Simulation summary

MnNiSn (F-43m) / SevenNet-0 (machine-learned potential) (remark: without LO-TO splitting) / highest Γ-point phonon frequency: 200 cm⁻¹